At the r2SCAN+U level, AsIrMnO<sub>6</sub> (space group P-31c, trigonal) shows a volume per atom of 11 Å³ per atom.

At the r2SCAN level, rhombohedral Pr2Rh3Ge (space group R-3m) shows a mean atoms-in-molecules (AIM) charge on Pr of 1.39 e, a mean atoms-in-molecules (AIM) charge on Rh of -0.85 e and a mean atoms-in-molecules (AIM) charge on Ge of -0.22 e.

According to r2SCAN, FeLa<sub>4</sub>Sn<sub>8</sub> (space group Pmm2, orthorhombic) has a mean atoms-in-molecules (AIM) charge on La of 1.40 e, a mean atoms-in-molecules (AIM) charge on Fe of -0.15 e and a mean atoms-in-molecules (AIM) charge on Sn of -0.68 e.

According to r2SCAN+U, O<sub>9</sub>Sc<sub>2</sub>Ti<sub>4</sub> (space group Cc, monoclinic) has a shear modulus G of 77.0 GPa, a Young's modulus (Y) of 204 GPa, a Poisson's ratio (μ) of 0.32, a density of 4.23 g/cm3, a K of 191 GPa and an elastic anisotropy index Aᵁ of 0.07.

At the r2SCAN level, HfZn<sub>3</sub>Zr<sub>4</sub> (space group P4/mmm, tetragonal) shows a density of electronic states at ε<sub>F</sub> of 0.67 per eV per atom.

According to r2SCAN+U, F<sub>8</sub>FeLi<sub>5</sub> (space group Cmmm, orthorhombic) has a nearest-neighbour Li–F distance of 1.92 Å and a nearest-neighbour Fe–F distance of 1.93 Å.

At the r2SCAN level, Pd3Au2Ga2 (space group C2/m) shows a nearest-neighbour Pd–Ga distance of 2.50 Å and a nearest-neighbour Au–Ga distance of 2.67 Å.

According to r2SCAN+rVV10, InBr3 (space group R-3) has a density of states effective mass for electrons of 0.41 m_e, a N<sub>c</sub> at room temperature of 6.5e+18 cm^-3, an E<sub>CB2</sub> − E<sub>CB1</sub> of 0.55 eV, an effective mass of a hole (m*<sub>h</sub>) of 3.0 m_e, a hole DOS mass m<sub>dh</sub> of 10 m_e and an effective density of states at the valence band edge at room temperature of 8.3e+20 cm^-3.